Relaxed structures from a DFT study of a free-standing 0.73 nm thick (110) film of Ta2Si (I4/mcm); 7 atomic layers, both faces Ta-terminated and cut 0.75 Å above the next Si layer

They can include metastable forms, forms that only their symmetry keeps from distorting, and reference structures, such as a clean host or a free molecule. Many lattices were held, and may come from another functional.

A film (4 Si and 6 Ta atoms), relaxed in PBEsol:
10
Lattice="5.0425 0 0 -2.5071 4.3751 0 0 0 20.9" pbc="T T F"
Ta -0.62 3.281 7.964
Si 0.634 1.094 8.127
Si 1.902 3.281 8.127
Ta 3.155 1.094 9.088
Ta 0.648 2.547 10.45
Ta -1.887 4.016 10.45
Ta 3.155 1.094 11.812
Si 0.634 1.094 12.773
Si 1.902 3.281 12.773
Ta -0.62 3.281 12.936

A film (4 Si and 6 Ta atoms), relaxed in r2SCAN:
10
Lattice="5.0425 0 0 -2.5071 4.3751 0 0 0 20.9" pbc="T T F"
Ta -0.62 3.281 7.934
Si 0.634 1.094 8.116
Si 1.902 3.281 8.116
Ta 3.155 1.094 9.073
Ta 0.65 2.546 10.45
Ta -1.889 4.017 10.45
Ta 3.155 1.094 11.827
Si 0.634 1.094 12.784
Si 1.902 3.281 12.784
Ta -0.62 3.281 12.966
